DFT results

According to r²SCAN+D3(BJ), P_Te (site 4 of 4) in ordered Hg₀.₁₂₅Zn₀.₈₇₅S₀.₅Te₀.₅ (P3m1) (1-in-12 replacement) (remark: doubtful) has a net μ_spin per cell of 0.092 μ_B and a maximum site-projected spin moment of 0.025 μ_B.